With vdW-DF3-opt2, we obtain for 1T-NbSe2 a heat of formation of -0.85 eV/atom.
Calculations on Re3S4Te2 [P3m1] with rev-vdW-DF2 yield a heat of formation of -0.15 eV/atom.
With MACE-MPA-0 (machine-learned potential), we obtain for Ba7Y3O2 [Cmmm] a heat of formation of -0.64 eV/atom.
With TM, we obtain for MgLa2GeO6 [R-3] a heat of formation of -3.03 eV/atom.
With PBEsol, we obtain for Ta2Mn4FeIr [Pm] (remark: not the ground state) a heat of formation of -0.10 eV/atom.
Calculations on Sc2H2ClBr3 [P3m1] with rev-vdW-DF2 yield a heat of formation of -1.62 eV/atom.
Calculations on TaNb3Au8 [Immm] with r²SCAN+SOC (remark: doubtful: it includes the strain energy of another functional's geometry) yield a heat of formation of -0.19 eV/atom.
Calculations on Hf3Te4 [R-3m] with HSE06 (remark: doubtful: it includes the strain energy of another functional's geometry) yield a heat of formation of -0.58 eV/atom.
Calculations on La2PtP2 [P63/mmc] with SevenNet-l3i5 (machine-learned potential) yield a heat of formation of -1.46 eV/atom.
Calculations on CuCoSnTe4 [Imma] with BEEF-vdW yield a heat of formation of -0.07 eV/atom.
With SevenNet-0 (machine-learned potential), we obtain for Co5Ni3Pt2 [Amm2] a heat of formation of -0.03 eV/atom.
Calculations on HfPd6Al [Cmmm] (Cmmm order) with HSE06 (remark: doubtful: it includes the strain energy of another functional's geometry) yield a heat of formation of -0.92 eV/atom.
With PET-MAD-S 1.6 (machine-learned potential), we obtain for Zr3TiHf2Ge4 [Amm2] a heat of formation of -0.82 eV/atom.
With SevenNet-0 (machine-learned potential), we obtain for AgZn2GaTe4 [I-42m] a heat of formation of -0.40 eV/atom.
Calculations on Hf2Ni2SiGe3 [Amm2] with PBEsol yield a heat of formation of -0.50 eV/atom.
Calculations on Al7NSb6 [I-4m2] with HSE06 yield a heat of formation of -0.19 eV/atom.